Crystal  Space group  Case  Method  Remark  Result
Al1 Cu1 Ti6  P-6m2  -  v2-sregTM  -  electronic DOS in a window of about ±0.4 eV centered on the Fermi energy 1.283 states/eV per atom
MgZr3Ir2NiGa2  Amm2  -  LDA  -  electronic DOS in a window of about ±0.4 eV centered on the Fermi energy 0.578 states/eV per atom
Cu7 Ir1  Fm-3m  -  HSE12s  -  electronic DOS in a window of about ±0.4 eV centered on the Fermi energy 0.291 states/eV per atom
BaZn2Bi2  I4/mmm  neutral Ba vacancy, 25-atom cell  PBEsol  -  electronic DOS in a window of about ±0.4 eV centered on the Fermi energy 0.306 states/eV per atom
C1 Ge7 Si4  Cm  neutral hydrogen interstitial, cell size N_atoms = 36  r2SCAN  -  electronic DOS in a window of about ±0.4 eV centered on the Fermi energy 0.098 states/eV per atom
Hf1 Mo1 Sb1  I4/mmm  rhenium atom occupying a molybdenum lattice site, doped with 25% rhenium  OFR2  -  electronic DOS in a window of about ±0.4 eV centered on the Fermi energy 0.450 states/eV per atom
Ba5 Ga1  P4/mmm  -  WC  -  electronic DOS in a window of about ±0.4 eV centered on the Fermi energy 1.371 states/eV per atom
Cr3 Hf2 N7 Ti2  R3m  carbon atom occupying a nitrogen lattice site (site 6 of 7), doped with 4.76% carbon  r2SCAN+rVV10  doubtful  electronic DOS in a window of about ±0.4 eV centered on the Fermi energy 0.268 states/eV per atom; electron spin polarization in an energy window around EF -28.60 %; net μ_spin per cell 19.8 μB; largest atomic spin magnetic moment 2.354 μB
C6 Nb2 Ta3 Ti1  P-1  neutral titanium on the tantalum site (site 2 of 2), cell size N_atoms = 24  HSE06  -  electronic DOS in a window of about ±0.4 eV centered on the Fermi energy 0.280 states/eV per atom
Ir2 La2 Pd1 Zn1  C2/m  -  LDA  -  electronic DOS in a window of about ±0.4 eV centered on the Fermi energy 0.485 states/eV per atom
Ge1 Mn6 N2 Zn1  P4/mmm  neutral nitrogen monovacancy, cell size N_atoms = 40  PBEsol  -  electronic DOS in a window of about ±0.4 eV centered on the Fermi energy 0.817 states/eV per atom; electron spin polarization in an energy window around EF -16.35 %; net μ_spin per cell 28.99 μB; largest atomic spin magnetic moment 1.619 μB
Ru6 Si5 Zn1  C2/m  neutral zinc on the ruthenium site (next to 6 Ru, 6 Si and 2 Zn), cell size N_atoms = 24  PBEsol  -  electronic DOS in a window of about ±0.4 eV centered on the Fermi energy 0.258 states/eV per atom
Li8Rh4AlGa3  P-43m  Hg substituting for Ga, 1 in 6  HSE06  -  electronic DOS in a window of about ±0.4 eV centered on the Fermi energy 0.258 states/eV per atom
Ge1 Ni2 Sb1 Zr2  Fdd2  -  HISS  -  electronic DOS in a window of about ±0.4 eV centered on the Fermi energy 0.285 states/eV per atom
Ti2NbRh3  P4/mmm  neutral Rh vacancy (14-fold site), 24-atom cell  r2SCAN  -  electronic DOS in a window of about ±0.4 eV centered on the Fermi energy 0.758 states/eV per atom
Au5 Cu4 Mg1  P4/mmm  -  r2SCAN-L  -  electronic DOS in a window of about ±0.4 eV centered on the Fermi energy 0.283 states/eV per atom
Al6 Ir1 Ni4 Pt1  P1  mercury atom occupying an aluminum lattice site (site 4 of 6), substitution level 1/18  PBEsol  -  electronic DOS in a window of about ±0.4 eV centered on the Fermi energy 0.388 states/eV per atom
Pd5 Zr3  P4/mmm  neutral zirconium monovacancy (14-fold site), cell size N_atoms = 32  PBEsol  -  electronic DOS in a window of about ±0.4 eV centered on the Fermi energy 0.603 states/eV per atom
Cr4 Mg1 S8  R-3m  iron atom occupying a chromium lattice site (site 2 of 2), substitution level 1/8  WC  -  electronic DOS in a window of about ±0.4 eV centered on the Fermi energy 0.560 states/eV per atom; electron spin polarization in an energy window around EF 45.71 %; net μ_spin per cell 20.16 μB; largest atomic spin magnetic moment 2.706 μB
Zr2PtAu3  P4mm  Mo substituting for Zr (next to 6 Au and 4 Pt), 1 in 8  r2SCAN  -  electronic DOS in a window of about ±0.4 eV centered on the Fermi energy 0.415 states/eV per atom; electron spin polarization in an energy window around EF 18.44 %; largest atomic spin magnetic moment 1.178 μB
Co4 Ti3 V1  P4/mmm  tantalum atom occupying a titanium lattice site (14-fold site), substitution level 1/12  r2SCAN  -  electronic DOS in a window of about ±0.4 eV centered on the Fermi energy 0.640 states/eV per atom; electron spin polarization in an energy window around EF 66.77 %; net μ_spin per cell 19.78 μB; largest atomic spin magnetic moment 1.397 μB
Nb1 S8 Sn2 Zr1  Pm  indium atom occupying a tin lattice site (site 2 of 2), substitution level 1/8  HSE03  -  electronic DOS in a window of about ±0.4 eV centered on the Fermi energy 0.171 states/eV per atom
As3 P2 Sb1 Sc4 Y2  Cm  -  r2SCAN+SOC  -  electronic DOS in a window of about ±0.4 eV centered on the Fermi energy 0.119 states/eV per atom
Pt5 S2 Se6 Te2  Cm  neutral platinum monovacancy (next to 4 Se and 2 Te), cell size N_atoms = 30  rVV10  -  electronic DOS in a window of about ±0.4 eV centered on the Fermi energy 0.364 states/eV per atom